First-principles data

With LAK on r²SCAN geometries, we obtain for an O atom (bonded to 1 In, 1 Ga and 2 Zn at 1.89 to 2.21 Å) in low-density amorphous InGaZnO4 (5.24 g/cm³) (defect-free quenched configuration #1) (remark: such values missed their lab check; a learned potential made the glass; the sign means little, as η is near 1) a NQCC C_Q for ¹⁷O of 1.57 MHz.